First-principles data

At the HSE06 on r2SCAN geometries level, an O atom (bonded to 1 In and 2 Ga at 1.91 to 2.28 Å) in InGaZnO4 in the amorphous phase (pristine, quenched model 8) (remark: such values missed their lab check; a learned potential made the glass) shows a quadrupole coupling C_Q of ¹⁷O of -4.42 MHz.

At the transition-state theory on ωB97M-V//r2SCAN+rVV10 level, the reaction O-H* + Hf(NMe2)4 → O-Hf(NMe2)3* + HNMe2 (Hf(NMe2)4 = tetrakis(dimethylamido)hafnium) at a full inhibitor layer of 1,2,4-triazole (bound by triazole + OH* → C2H2N3* + H2O; 3.4 per nm²) on amorphous SiO2 with 4.1 OH per nm² (1.45 nm² cell, gas at 10 Pa) (remark: not checked against measurements; a higher saddle may lie on the way; an unconfirmed saddle; one patch of a glass that a learned potential made; the slab has a lower form; with estimated vibrations) shows a log10 of the rate constant of the reaction from the adsorbed state in s⁻¹ (250 °C) of 4.6.